| formula | case | method | remark | oxygen K-edge XAS onset (0.25 Mb cross-section threshold) [eV] | absorption-weighted mean photon energy ⟨E⟩ at the O K edge from 528 to 548 eV [eV] | energy position of peak 1 of 3 in the O K-edge X-ray absorption near-edge structure [eV] | O K-edge XAS peak position (peak 2 of 3) [eV] | O K-edge XANES peak position (peak 3 of 3) [eV] |
|---|---|---|---|---|---|---|---|---|
| low-density a-InGaZnO4 (ρ = 5.24 g/cm³) | O atom (neighbours Ga at 1.87 Å (which has 5 O), Zn at 1.96 Å (4 O), In at 2.10 Å (5 O)), defect-free, melt-quenched sample 4, broadened by 1 eV, energy scale aligned to the experimental peak of ZnO | LAK with a full core hole on r2SCAN geometries | such values missed their lab check; a learned potential made the glass | 531.62 | 538.58 | 534.3 | 538.7 | 543.2 |